First-principles data

Crystal; Space group; Case; Method; Remark; Result
In3Ga5Se4S4; Pm; -; r2SCAN+D3(BJ); -; "lattice constant a 8.408 Å; lattice constant b 3.756 Å; unit-cell edge length c 13.08 Å; mass density 4.721 g cm⁻³; mean nearest-neighbor separation 2.416 Å; conventional-cell β 104.5 °"
Ti2CoPd; P4/mmm; (110) slab, 5.9 Å film; DFT-r2SCAN; doubtful; γ_surf 1.91 J/m^2
K2CuO2; -; (110)-oriented film, about 11 Å thick (on the ordered crystal's own axes), with Co for the outermost Cu; DFT-HSE06; doubtful; conduction band minimum below the vacuum level 2.97 eV
GeSiCSn; Pmm2; (010) slab, 13.2 Å film; DFT-PBEsol; -; density of states N(E) averaged over approximately E_F ± 0.2 eV 0.210 states/eV per atom
SrFeB; P4/nmm; (100) surface, 3.7 Å film; HSEsol; -; "density of states N(E) averaged over approximately E_F ± 0.2 eV 0.401 states/eV per atom; spin polarization near the Fermi level 38.02 %"
Ta3Mo4; R-3m; -; DFT-PBEsol; -; frequency of the lowest Γ-point optical mode (negative values denote imaginary frequencies) 133.1 1/cm
LuScO3; Pnma; (001) slab, 10.6 Å film; r2SCAN+rVV10; -; γ_surf 1.85 J/m^2
CdHg2ZnS4; P3m1; bismuth substituting for cadmium (BiCd), 1 in 4; r2SCAN+rVV10; -; "calculated max. energy gap near E_F 0.525 eV; calculated gap between the highest occupied and lowest unoccupied levels 0.000 eV"
NiGa2O4; Imma; F substituting for O (next to 3 Ga and 1 Ni), 1 in 16; DFT-HSE06; not the ground state; ΔE_sub 1.66 eV
In5GaAs2Sb4; C2; (100) slab, 20.1 Å film; HISS; doubtful: it includes the strain energy of another functional's geometry; γ_surf 0.49 J/m^2
Ti3Cu2AgS8; R-3m; -; PET-MAD-S 1.6 (machine-learned potential); -; average volume per atom 18.3 A^3/atom
Pd3Te2; R32; -; HISS; -; calculated band gap E_g 0.00 eV
Ti6AuAs2; P-62m; (10-10) slab, 12.1 Å film; DFT-HSE06; -; calculated band gap E_g 0.00 eV
Mg3Au2Zn; P4/mmm; (101) slab, 9.4 Å film; DFT-HSE06; -; calculated band gap E_g 0.00 eV
Mg5Bi; -; (10-10) film, about 8 Å thick ({11-20} on the underlying hexagonal axes), with In for the outermost Mg; MGGAC; doubtful; density of states N(E) averaged over approximately E_F ± 0.2 eV 0.317 states/eV per atom
V2O3; C2/m; -; EV93; -; density of states N(E) averaged over approximately E_F ± 0.2 eV 0.637 states/eV per atom